First-principles data

[LDA linear response, Monte Carlo] Fe₂YBr [P-3m1], transition: Curie: Curie temperature from linear response = 208 K